| compound | space group | system | theory | remark | result | measured |
|---|---|---|---|---|---|---|
| (0001)-oriented GeSbTe3 surface | #160 | - | r2SCAN+rVV10 | - | surface energy γ 0.19 J/m^2 | - |
| Ni4Zn3Si | Im-3m | - | DFT-r2SCAN | - | volume per atom 11.3 Å³/atom | - |
| Cu2FeO5B | #14 | plane: (0 1 0), along: 1 0 0 | r2SCAN+U | - | ideal shear strength (ISS) 7.1 GPa; shear strain at peak stress 19 % | - |
| Na4Sc3InSi8O24 | P2 | - | DFT-r2SCAN | - | lattice thermal conductivity along the a axis at 300 K from the Boltzmann transport equation with r2SCAN 5.76 W/(m K); lattice contribution to the thermal conductivity along b at 300 K (Boltzmann transport, r2SCAN meta-GGA) 3.24 W/(m K); lattice thermal conductivity κL in the c direction at 300 K from the phonon BTE with the r2SCAN functional 3.14 W/(m K); MFP below which phonons contribute 50% of κ_lat at 300 K (r²SCAN, BTE) 20.9 nm; average lattice thermal conductivity κL at 300 K without isotope scattering (Boltzmann transport equation, r2SCAN) 4.00 W/(m K); four-phonon scattering fraction for heat-carrying modes at 300 K from the Boltzmann transport equation with r2SCAN 11.3 % | - |
| In4Zr5 | #193 | - | DFT-PBEsol | - | ΔEf -0.34 eV per atom | - |
| SnAg3Te3 | #148 | - | DFT-HSE06 | - | calculated min. direct gap 0.92 eV | - |
| InNi4Sc | #216 | - | DFT-r2SCAN | - | volume per atom 13.3 Å³/atom | - |
| AgYSb2 | #129 | - | DFT-r2SCAN | - | volumetric mass density 7.43 g/cm^3; decomposition energy (negative if stable) -5 meV atom⁻¹; E_coh 3.72 eV per atom; D(EF) 0.27 per eV per atom | - |
| ZnBe3Te4 | P-43m | carriers: holes | a thermal average over PBEsol's bands (fitted to HSE06's, with spin-orbit coupling) | - | hole conductivity effective mass (HSE06 bands) 0.438 m₀ | - |
| Sn4InTe5 | #166 | - | r2SCAN, harmonic | - | r2SCAN wavenumber of the lowest Γ-point optical phonon (negative when imaginary) 34 cm^-1; ω_max(Γ) (r2SCAN, no LO-TO splitting) 130 cm^-1; r2SCAN minimum phonon frequency ω_min over cell-doubling modes (< 0 if imaginary) -37 cm^-1; wavenumber of the largest imaginary mode at the r²SCAN level (written as negative, 0 if absent) -37 cm^-1; highest lattice vibrational frequency from the r2SCAN meta-GGA 132 cm^-1 | - |
| AlAgSeS | #9 | - | DFT-HSE06 | - | Nv*K* for holes (HSE06) 1.8; smallest principal hole effective mass (HSE06) 0.67 m₀; largest eigenvalue of the HSE06 hole effective mass tensor 2.25 m₀; smallest HSE06-calculated vertical energy distance from the hole band to the next band near the VB edge 0.26 eV; assured Nv*K* for holes (HSE06) 1.4; assured m*_DOS,h (HSE06) 1.26 m₀ | - |
| Ga8Ag3Mg3 | #71 | - | DFT-r2SCAN | - | Drude plasma frequency calculated with r2SCAN 5.12 eV; ρ(300 K) for 8 nm × 8 nm wire from r2SCAN 29.1 μΩ·cm; phonon-limited resistivity at 77 K from the Ziman formula (r2SCAN) 3.50 μΩ·cm; Drude relaxation time at 300 K (r2SCAN) 10.5 fs; temperature coefficient of resistivity (TCR) due to electron-phonon scattering at 300 K, calculated with r2SCAN 0.349 % per K; r2SCAN electrical resistivity anisotropy ratio (max/min) 1.73 | - |
| Pb2TeO5 | C2/c | - | DFT-r2SCAN | - | bulk modulus B0 80 GPa | - |
| CdMg2Se3 | #9 | temperature: 300 | Boltzmann equation in PET-MAD, on a structure that the potential relaxed and DFT didn't | - | fraction of the scattering of heat-carrying phonons arising from four-phonon (4ph) processes at 300 K in a Boltzmann transport calculation with a machine learning interatomic potential (MLIP) 13.0 %; phonon mean free path at which the normalized cumulative κL reaches 0.5 (BTE with an MLFF, T = 300 K) 108.3 nm; lattice contribution to the a-axis thermal conductivity at 300 K (MLFF + BTE) 6.56 W/(m K); phononic thermal conductivity κph parallel to the crystallographic b axis at 300 K from the BTE with a machine learning potential (MLP) 4.97 W/(m K); lattice contribution to the c-axis thermal conductivity at 300 K from Boltzmann transport theory with a machine learning potential (MLP) 6.35 W/(m K) | - |
| SrLa3Te4 | Cmmm | (201) surface | DFT-PBEsol | - | surface energy γ 0.44 J/m^2 | - |
| K2Mo2O7 | P-1 | - | the Bethe-Salpeter equation for an X-ray absorption spectrum (on r2SCAN's bands) | at one of O's 7 sites | X-ray absorption cross section at the first maximum of the oxygen K edge from the Bethe–Salpeter equation 2.42 Mb | - |
| (221)-oriented orthorhombic AlNbTi2 surface | - | - | DFT-r2SCAN | - | WF 4.31 eV | - |
| V3O7 | C2/c | - | r2SCAN+U | - | ΔEf -2.35 eV per atom | formation enthalpy = -2.4127 eV/atom (298 K) |
| α-MnMoO4-type chromium(III) vanadate | #12 | - | r2SCAN+DMFT at 600 K with no U on the anions, paramagnetic, at long wavelengths | - | static electronic refractive index (DFT+DMFT) 2.39 | - |
| Pt2PbTe3 | #164 | - | DFT-r2SCAN | - | spectral width of the hyperbolic region 0.00 eV; metric chroma (C*) 3; CIELAB L* 81; a* -1; b* value 3; lowest plasma energy Ep over electric-field directions 2.79 eV | - |
| Sn3GeO8 | Immm | - | r2SCAN+rVV10 | - | bulk modulus B0 219 GPa | - |
| olivine-type magnesium thioaluminate | - | - | DFT-r2SCAN | - | volumetric mass density 2.55 g/cm^3; decomposition energy (negative if stable) -31 meV atom⁻¹; E_coh 4.36 eV per atom | - |
| strontium disulfide | #140 | - | DFT-r2SCAN | - | lattice thermal conductivity along the a axis at 300 K from the Boltzmann transport equation with r2SCAN 4.83 W/(m K); lattice contribution to the thermal conductivity along b at 300 K (Boltzmann transport, r2SCAN meta-GGA) 4.83 W/(m K); lattice thermal conductivity κL in the c direction at 300 K from the phonon BTE with the r2SCAN functional 4.31 W/(m K); MFP below which phonons contribute 50% of κ_lat at 300 K (r²SCAN, BTE) 21.8 nm; average lattice thermal conductivity κL at 300 K without isotope scattering (Boltzmann transport equation, r2SCAN) 4.68 W/(m K); four-phonon scattering fraction for heat-carrying modes at 300 K from the Boltzmann transport equation with r2SCAN 7.3 % | - |
| MnBaTeO6 | #163 | - | DFT-r2SCAN | - | maximum atomic magnetic moment μ_max 2.51 μ_B; μ_0M_s 0.00 T; E(lowest non-FM order) − E(FM) -3 meV per magnetic atom | - |